WC-type VC by optB88-vdW → density of states N(E) averaged over approximately EF ± 0.4 eV 0.773 states/eV per atom, spin polarization ratio near the Fermi energy -1.50 %, largest local spin magnetic moment μ_spin 0.540 Bohr magnetons
A15 Nb3Si, cobalt substitutional on niobium, sublattice concentration 1/24 by DFT (PBEsol) → density of states N(E) averaged over approximately EF ± 0.4 eV 0.925 states/eV per atom
CuNi2Ru3 [C2, no. 5] by rVV10 → density of states N(E) averaged over approximately EF ± 0.4 eV 1.260 states/eV per atom
Ga9Fe2La [P6/mmm, no. 191], neutral gallium vacancy (10-fold site), 24-atom host supercell by TASK → density of states N(E) averaged over approximately EF ± 0.4 eV 0.474 states/eV per atom